Simulation summary

Task: estimate the r2SCAN with independent particles and HSE06's gap, at long wavelengths result for La$_3$AlTiS$_7$ [P6$_3$, no. 173].
Answer: long-wave birefringence by independent particles 0.877 and long-wave refractive index by independent particles 2.83

Task: estimate the an optimally tuned hybrid (PBE-based, with a spin-orbit correction) result for chalcopyrite InGaP2 [I-42d].
Answer: computed excess of the least direct gap over the band gap, by the optimally tuned hybrid 0.00 eV

Task: estimate the HSE06 hybrid DFT result for pyrite-type FeSe$_2$.
Answer: computed least direct gap 1.58 eV

Q: What does anisotropic Eliashberg theory in r2SCAN give for Ti2NbC3 [P-3m1] (spin-orbit: if heavy)?
A: The superconducting temperature by anisotropic Eliashberg theory in r2SCAN, with any correction for spin-orbit coupling is 3.3 K.

Q: What does r2SCAN+U give for MgFe$_2$F$_6$ [Pnnm, no. 58]?
A: The largest atomic moment is 3.44 μB, the magnetisation is 0.00 T and the lead of parallel spins over the best other order is -11 meV per magnetic atom.

Task: estimate the r2SCAN+rVV10 result for Pb$_2$TeI$_2$ [R-3m, no. 166].
Answer: net magnetic moment 0.00 μB per atom

Q: What does HSE06 hybrid DFT give for ordered Cs$_{1.5}$Rb$_{0.5}$PbSi [P-42c, no. 112]?
A: The volume is 45.1 Å³ per atom.

Q: What does r2SCAN+U with independent particles and r2SCAN+U's gap, where absorption reaches 1 per μm give for MgTi$_2$O$_4$ [P4$_1$, no. 76] (gap: own, wavelength: 589, thickness: 30)?
A: The photon energy at which absorption reaches 1 per μm is 1.47 eV.

Task: estimate the r2SCAN meta-GGA result for the (111) surface of L12 ScAl3 [Pm-3m].
Answer: surface energy 1.35 J/m²

Q: What does DFT (PBEsol) give for Cr2GaB [P63/mmc]?
A: The computed band gap is 0.00 eV.

Q: What does r2SCAN meta-GGA give for V$_3$SbO$_{10}$ [P4/n, no. 85]?
A: The electronic permittivity is 6.32.

Task: estimate the r2SCAN meta-GGA result for SrRh2O4 [P21/m].
Answer: net magnetic moment 0.00 μB per atom